First-principles data

| Compound | Symmetry | Case | Method | Remark | Result |
|---|---|---|---|---|---|
| ring opening of adsorbed cyclo[CCCH2CHCCCHCH2] to CCHCH2CCCH2CHC* on Rh(211) | - | - | rev-vdW-DF2 | this method missed its lab check | activation barrier relative to the adsorbed reactant 0.92 eV |
| gas-phase reaction AlH3(NEtMe2) + HF → AlH2F(NEtMe2) + H2 | - | - | CCSD(T)//PBE0-D3(BJ) | - | molar enthalpy of reaction, Δ_rH_m, at 298 K -185.8 kJ mol⁻¹ |
| gaseous Al(OMe) | - | name: methoxoaluminium | ωB97X-D3(BJ) | - | charge on the Al atom from Hirshfeld population analysis (HPA) 0.25 e; Hirshfeld fragment charge of CH3O -0.25 e |
| (110) facet of IrAl, Al/Ir-terminated, with adsorbed CH3C | - | surface cell area 1.02 nm² | rev-vdW-DF2 | - | work function for an areal density of 9.8 adsorbates per nm² 3.60 eV; Bader net charge per adsorbed species (mean) at 9.8/nm² -0.78 e |
| the reaction Sc(N(CH3)2)* + H* → Sc* + HN(CH3)2* on Al/Sc-terminated Al3Sc(111) | - | - | rev-vdW-DF2 | the saddle is only one stage's, and another may be higher; DFT didn't follow the whole path | stretched Sc-N bond length in the TS geometry (bond breaking) 2.09 Å; TS N···H distance (bond formation) 1.45 Å; TS imaginary mode frequency with a frozen slab (absolute value) 1150 cm⁻¹; net Bader charge of the adsorbate at the transition state 0.62 e; ZPVE correction to the forward barrier height 0.00 eV |
| near-interface indium dangling bond (backed by two phosphorus atoms and one oxygen atom) in a stack of Al2O3 on indium-terminated InP(001) | - | 0.5 Å into the InP from interface 1, the upper cation-terminated (001) face of InP against Al2O3, total charge 0, reaction: In• + H2 → In-H + H | RPBE | one path at one site in one model; the released atom ends up bonded, not free; not checked against measurements | ΔEIS vs. DB⁰ + H2(g) 0.25 eV; ETS relative to neutral DB + H2(g) 1.52 eV; E(separated products) − E(separated reactants) 2.05 eV |
| reaction Ta(N(CH3)2)5(NH2)* → Ta(N(CH3)2)4(NH2)* + N(CH3)2* on N-terminated ε-TaN(10-11) | - | - | rev-vdW-DF2 | this method puts whole depositions too far uphill | reaction energy at infinite separation of the adsorbed species -2.50 eV |
| Nb2B3 | No. 63 | J ⟂ [001] within the (100) surface plane, single crystal, Fuchs-Sondheimer-type diffuse surfaces with p = 0 | r2SCAN + a Boltzmann size-effect model | not checked against measurements; its bulk resistivity comes from a calculation that missed its lab check | resistivity at 295 K for a film thickness of 5 nm 31.7 μΩ·cm; resistivity at 295 K for a film thickness of 10 nm 24.3 μΩ·cm; resistivity at 295 K for a film thickness of 20 nm 20.3 μΩ·cm |
| electron-impact fragmentation of CFClBrI gas into the cation CFBrI⁺ and the atomic anion Cl⁻ | - | - | ωB97M-V//ωB97X-D3(BJ) | not checked against measurements | minimum energy thermochemically required for the reaction at 0 K 7.39 eV |
| HfO2 | Pca21 | vacancy of Hf, net spin 0 μB at charge 0 and 1 μB at charge -1 | r2SCAN | the same atoms are lower as another defect; a lower electronic state was found; the carrier changes its orbital on the way; one vibration describes it poorly; from an extrapolated curve; such barriers missed their lab check, and real ones can be far lower | electron capture barrier Eb (classical, CCD, initial charge state q = 0) 0.00 eV |
| clean a-InGaZnO4 slab | - | Si atom (in C3H9Si; bonded to 3 C, and to O of the surface) of reacted SiMe3Cl (split into C3H9Si (on O) and Cl (on Zn)), areal coverage of 0.86 per square nanometer | r2SCAN on r2SCAN+rVV10 geometries | one small patch, and a learned potential made the glass; other products may be lower | Bader effective charge of silicon in the ground state 2.88 e; Bader charge on Si in the core-hole state, including the charge of the hole 2.15 e; Bader electron gain ΔN of the adsorbate in response to core ionization (overestimates the transferred charge) 0.23 |
| gas-phase dissociative ionization e⁻ + ZrCpF → ZrF + Cp⁺ + 2 e⁻ | - | - | PBE0-D3(BJ)//ωB97X-D3(BJ) | not checked against measurements; a ground state's spin is unsure | minimum energy thermochemically required for the reaction at 0 K 13.11 eV |
| the gas-phase ion-pair formation e⁻ + MoOClBr → MoClBr⁺ + O⁻ + e⁻ | - | - | ωB97M-V//ωB97X-D3(BJ) | not checked against measurements | minimum energy thermochemically required for the reaction at 0 K 13.65 eV |
| gaseous Ge(OMe)2 | - | name: dimethoxogermanium | binary-encounter-Bethe (BEB) theory on Hartree-Fock orbitals with an ωB97M-V threshold | not checked against measurements | electron-impact ionization rate constant (Maxwellian EEDF, Te = 2 eV) 2.3e-16 m³/s; electron-impact ionization rate constant (Maxwellian EEDF, Te = 3 eV) 2e-15 m³/s; electron-impact ionization rate constant (Maxwellian EEDF, Te = 5 eV) 1.3e-14 m³/s; electron-impact ionization rate constant (Maxwellian EEDF, Te = 10 eV) 7.4e-14 m³/s |
| gas-phase Rh(CH2CHCH2)3 + Si2H6 silylation product complex before separation into Rh(CH2CHCH2)2(SiH3) and SiH3CH2CHCH2 | - | singlet spin state | PW6B95-D3(BJ)//ωB97X-D3(BJ) | not checked against measurements | enthalpy relative to the separated reactants at 298 K -70.7 kJ mol⁻¹ |
| the reaction Al(CH3CH(CH2)CH3)2(iPr-amd)* → Al(CH3CH(CH2)CH3)(iPr-amd)* + CH3CH(CH2)CH3* on Al/Co-terminated CoAl(110) | - | iPr-amd: N,N'-diisopropylacetamidinate | harmonic transition-state theory on rev-vdW-DF2 | this method missed its lab check on barriers; further bonds break past the saddle | log10 of the rate constant of the forward reaction in s⁻¹ at 200 °C 12.6; log10 of the rate constant of the forward reaction in s⁻¹ at 300 °C 12.7; log10 of the rate constant of the forward reaction in s⁻¹ at 400 °C 12.8; log10(k_rev/s⁻¹) at 300 °C, per site at unit coverages 1.5; log10 of the reaction probability per gas-surface collision at 300 °C 0.0 |